DFT results

Within rVV10, a sheet of GeGaSbSe (P3m1) (2 layers) is found to have a calculated band gap of 0.26 eV.
Within PBEsol, Pb$_{\mathrm{Zr}}$ in zirconium monotelluride (P$\bar{6}$m2, No. 187) (1 of 18 replaced) is found to have a density of states within about 0.4 eV of the Fermi level of 0.347 states/eV per atom.
ordered Cs$_{1.5}$K$_{0.25}$Na$_{0.25}$S (I$\bar{4}$2m, No. 121) was studied in r2SCAN, where its formation energy equals -1.17 eV per atom.
Within DSH, Te$_{\mathrm{S}}$ (site 2 of 3) in HfSn$_2$S$_3$Se$_3$ (P3m1, No. 156) (1 of 12 replaced) is found to have a calculated widest gap near the Fermi level of 1.450 eV and a calculated gap between filled and empty levels of 1.450 eV.
A thin film exposing the (001) face of SrNi$_2$Ga$_2$ (thickness t ≈ 9 Å (ordered-cell indices), Pt substitution at the outermost Ni sites) was studied in PBEsol, where its density of states within about 0.2 eV of the Fermi level equals 0.560 states/eV per atom.
A thin film exposing the (101) face of HfPt$_2$ (~13 Å thick ({301} of the parent tetragonal lattice), outermost Pt replaced by Cu) was studied in HISS+SOC, where its calculated band gap equals 0.00 eV.
Mn$_2$CoSb(110) (F$\bar{4}$3m, No. 216) (6.3 Å slab) was studied in r2SCAN (remark: doubtful: it includes the strain energy of another functional's geometry), where its surface energy equals 0.57 J/m².
A neutral Au interstitial in MnAuO3 (P21/m) (30-atom cell) was studied in vdW-DF-cx (remark: not the ground state; doubtful: the moment doesn't fit the electron count, so bands are partly filled on this k-mesh), where its net spin moment of the cell equals 24.75 μB and its largest spin moment on one atom equals 4.186 μB.
AgHg$_2$BSe$_4$(100) (I$\bar{4}$, No. 82) (8.6 Å slab) was studied in HSE12, where its ionization potential equals 5.56 eV.
Within AM05, MgCdHg3Te5 (Imm2) (remark: doubtful: the gap is so narrow that the bands may be inverted) is found to have a mean electron effective mass of 0.02 electron masses.
A nanosheet of NiNb$_2$S$_6$ (C2/m, No. 12) (2-layer slab) was studied in LDA, where its density of states within about 0.2 eV of the Fermi level equals 0.194 states/eV per atom.
Within r2SCAN, lithium aluminum hydride(001) (I4$_1$/a, No. 88) (5.2 Å slab) is found to have an ionization potential of 6.84 eV.
bismuth oxide(010) (Pbcn, No. 60) (5.2 Å slab) was studied in LDA (remark: doubtful: it includes the strain energy of another functional's geometry), where its surface energy equals 0.37 J/m².
Within PBEsol, Mg$_5$LaAg$_4$ (P4/mmm, No. 123) is found to have a bulk modulus of 59 GPa.
Within PBEsol, Cl substituting for S (site 3 of 3) in Ba6PtS5 (C2/m) (1 in 15) is found to have a net spin moment of the cell of 0.943 μB and a largest spin moment on one atom of 0.022 μB.
Neutral V$_{\mathrm{Zn}}$ (site 3 of 7) in Zn$_7$S$_4$Te$_3$ (R3m, No. 160) (42-atom host supercell) was studied in r2SCAN (remark: doubtful: the moment doesn't fit the electron count, so bands are partly filled on this k-mesh), where its calculated widest gap near the Fermi level equals 1.397 eV and its calculated gap between filled and empty levels equals 0.000 eV.
Within r2SCAN, neutral v$_{\mathrm{Cr}}$ in VCrPd$_6$ (P4/mmm, No. 123) (32 atoms per supercell, pure elements as reference) (remark: doubtful: it includes the strain energy of another functional's geometry) is found to have a formation energy of 1.38 eV.
Cd$_2$TaPd$_9$ (P4/mmm, No. 123) was studied in r2SCAN, where its lattice constant a equals 3.950 Å, its lattice constant c equals 12.06 Å, its density equals 12.03 g/cm³, its mean distance to the nearest neighbour equals 2.763 Å and its mean distance from Cd to its 12 nearest neighbours equals 2.840 Å.
Within r2SCAN, SrPd$_2$As$_2$P$_2$ (Immm, No. 71) is found to have a calculated band gap of 0.00 eV.
Within HSE06, Pt substituting for Sb in SnSb2Te4 (R-3m) (25% Pt) is found to have a calculated gap between filled and empty levels of 0.000 eV.
Within PET-OMAD-S (machine-learned potential), Rh substituting for Ir in Mg4IrZn (I4/m) (1 in 10) is found to have a substitution energy of -0.16 eV.
Pb$_{\mathrm{As}}$ (site 4 of 4) in Hf$_2$Zr$_2$Ni$_3$As$_8$ (P$\bar{4}$m2, No. 115) (12.5% Pb doping) was studied in PBEsol+DMFT, where its largest lasting moment of a d shell in the paramagnet equals 0.083 μB and its largest instantaneous moment of a d shell equals 0.978 μB.
Within optB88-vdW, neutral Sc$_{\mathrm{i}}$ in Mg$_2$ScSbO$_6$ (R3, No. 146) (40 atoms per supercell, pure elements as reference) (remark: doubtful: it includes the strain energy of another functional's geometry) is found to have a formation energy of 0.39 eV.
Within PBEsol, a neutral Ge-on-Se antisite (3-fold site) in Cr4GeSe8 (F-43m) (26-atom cell, from the pure elements) is found to have a formation energy of 2.17 eV.
Within PBEsol+DMFT, AgFeS$_2$O$_8$ (C2/m, No. 12) (remark: not the ground state) is found to have a largest lasting moment of a d shell in the paramagnet of 4.740 μB and a largest instantaneous moment of a d shell of 4.765 μB.
Ni substituting for Pd in PdGa4Al (I4/mcm) (1 in 4) was studied in r2SCAN (remark: doubtful), where its density of states within about 0.4 eV of the Fermi level equals 0.232 states/eV per atom.
ordered InAs$_{0.8}$Sb$_{0.2}$(100) (Imm2, No. 44) (4.4 Å slab) was studied in HSE06, where its electron affinity equals 3.37 eV.
Neutral Sn$_{\mathrm{i}}$ in Y$_4$InSnC$_2$ (P$\bar{6}$m2, No. 187) (32-atom host supercell) was studied in r2SCAN, where its largest shift of a host atom equals 2.107 Å.
Pb$_3$CdSeTe$_3$(010) (Cm, No. 8) (6.6 Å slab) was studied in HISS, where its calculated band gap equals 1.11 eV.
MgCuP(110) (F$\bar{4}$3m, No. 216) (10.2 Å slab) was studied in HSE06, where its mean distance to the nearest neighbour equals 2.467 Å, its distance between the film's outermost nuclei equals 8.390 Å and its shortest distance between two atoms equals 2.391 Å.
Within HSE06, neutral V$_{\mathrm{Br}}$ in CuGaBr$_4$ (I$\bar{4}$, No. 82) (30-atom host supercell) is found to have a calculated widest gap near the Fermi level of 1.629 eV, a calculated gap between filled and empty levels of 1.629 eV, a net spin moment of the cell of 1 μB and a largest spin moment on one atom of 0.291 μB.
Bi$_{\mathrm{Se}}$ in 1T-vanadium diselenide (P$\bar{3}$m1, No. 164) (1 of 18 replaced) was studied in rVV10, where its substitution energy equals 1.14 eV.